Calculated properties

Al-doped polar orthorhombic ZrO₂ (Pca2₁) with Al on 6.25% of cation sites and charge-compensating vacancies on 1.56% of O sites ((001) film at 0% biaxial strain, one quasi-random Zr30Al2O63 cell, uniform polarization reversal with oxygen crossing the cation planes, through Pbcm) was studied in HSE06 on r²SCAN+rVV10 geometries, where its calculated band gap (at the transition state) equals 4.9 eV.
La-doped m-ZrO₂ (space group P21/c), 6.25 cat.% La, with 1.56% compensating and 1.56% uncompensated vacancies on the O sites (stress-free, one quasi-random Zr30La2O62 cell) was studied in r²SCAN+rVV10 (remark: not checked against measurements), where its calculated band gap (counting any defect levels) equals 0.6 eV.
Within r²SCAN+rVV10, polar orthorhombic (Pca21) Hf0.5Zr0.5O2 with Al on 6.25% of the cation sites and compensating vacancies on 1.56% of the O sites ((111) film at -1% biaxial strain, one quasi-random Hf15Zr15Al2O63 cell) (remark: not checked against measurements) is found to have a calculated band gap (counting any defect levels) of 4.1 eV.
perovskite (BaTiO₃)_8 containing 4 substitutional Zr at Ti positions (one quasi-random cell, stress-free, space group Cc) was studied in DD-PBE0 on r²SCAN+rVV10 geometries (remark: not checked against measurements), where its calculated band gap equals 4.3 eV.